Within DD-PBE0 on HSE06 geometries, As on Si's site next to F on C's site in 4H-SiC [P63mc] (4H polytype, charge +1, spin 1/2, on the hexagonal site of Si and the quasi-cubic site of C, about C1 symmetry, nucleus: Si with 3 C at 1.86 to 1.88 Å, with the most spin) (remark: the isotropic part lacks core polarization) is found to have an isotropic part of the ²⁹Si hyperfine tensor of -376 MHz and a ²⁹Si dipolar hyperfine coupling T (A∥ = a_iso + 2T) of -57.7 MHz.
Within DFT-HSE06, the Au-Li pair (Au_Si–Li_i) in diamond cubic silicon (charge 0, spin 1, about C3v symmetry, nucleus: Si with 4 Si at 2.35 to 2.36 Å, 3.84 Å from the atom with the most spin, mean of 6 alike) (remark: the ground state is unsure; the isotropic part lacks core polarization) is found to have an isotropic part of the ²⁹Si hyperfine tensor of -5.20 MHz and a ²⁹Si dipolar hyperfine coupling T (A∥ = a_iso + 2T) of -1.79 MHz.
The O-Si pair (O_N–Si_N) in β-silicon nitride (charge -1, spin 1/2, on the N site with 3 Si at a mean 1.74 Å and the N site with 3 Si at a mean 1.74 Å, about C1 symmetry, nucleus: Si with 1 O at 1.66 Å, 2 N at 1.73 to 1.75 Å and 1 Si at 2.17 Å, 3.22 Å from the atom with the most spin) was studied in r²SCAN on HSE06 geometries (remark: the isotropic part lacks core polarization), where its isotropic part of the ²⁹Si hyperfine tensor equals -35.5 MHz and its ²⁹Si dipolar hyperfine coupling T (A∥ = a_iso + 2T) equals -3.94 MHz.
Within DD-PBE0 on HSE06 geometries, Ga on Si's site next to interstitial Na in alpha-quartz SiO2 [P3221] (charge +1, spin 1/2, about C1 symmetry, nucleus: Si with 4 O at 1.59 to 1.70 Å, 1.7 Å from the atom with the most spin) (remark: HSE06, which gave the structure, may spread the hole too far; the isotropic part lacks core polarization) is found to have an isotropic part of the ²⁹Si hyperfine tensor of 31.0 MHz and a ²⁹Si dipolar hyperfine coupling T (A∥ = a_iso + 2T) of -0.63 MHz.